{"formula": "rhombohedral Cl6LaNa2Rb", "sg": "#146", "xc": "r2SCAN+rVV10", "centroid of the occupied Cl 3p PDOS (E_VBM = 0) [eV]": -0.84}